{"compound": "rhombohedral CdAl2O4", "space_group": "R3m", "method": "GGA-PBEsol", "total (electronic + ionic) dielectric constant": 12.0}
{"compound": "tetragonal CaIn2Se4", "space_group": "P-42m", "method": "GGA-PBEsol", "remark": "doubtful", "total (electronic + ionic) dielectric constant": 9.2}
{"compound": "BeCd3TeS3", "space_group": "Amm2", "method": "GGA-PBEsol", "remark": "doubtful", "total (electronic + ionic) dielectric constant": 10.1}
{"compound": "C6H28N6S6Ge2", "space_group": "P-1", "method": "GGA-PBEsol", "total (electronic + ionic) dielectric constant": 5.9}
{"compound": "monoclinic Li2Ga2SiS6", "space_group": "Cc", "method": "GGA-PBEsol", "total (electronic + ionic) dielectric constant": 9.0}
{"compound": "tetragonal Rb2ZnSnTe4", "space_group": "I-42m", "method": "GGA-PBEsol", "remark": "doubtful", "total (electronic + ionic) dielectric constant": 11.9}
{"compound": "LiHfRhGe", "space_group": "F-43m", "method": "GGA-PBEsol", "total (electronic + ionic) dielectric constant": 26.8}
{"compound": "monoclinic ordered CuIn0.5Al0.5O2", "space_group": "P2/m", "system": "under 1.5 GPa pressure", "method": "GGA-PBEsol", "remark": "doubtful", "total (electronic + ionic) dielectric constant": 9.4}
{"compound": "trigonal AlB5N6", "space_group": "P3m1", "method": "GGA-PBEsol", "total (electronic + ionic) dielectric constant": 8.0}
{"compound": "ScAgS2", "space_group": "P3m1", "method": "GGA-PBEsol", "total (electronic + ionic) dielectric constant": 18.4}
{"compound": "BeCd2SSe2", "space_group": "Cm", "method": "GGA-PBEsol", "remark": "doubtful", "total (electronic + ionic) dielectric constant": 10.2}
{"compound": "orthorhombic ZnSiO3", "space_group": "Ibam", "system": "uniaxial [001] strain of +1%", "method": "GGA-PBEsol", "total (electronic + ionic) dielectric constant": 5.7}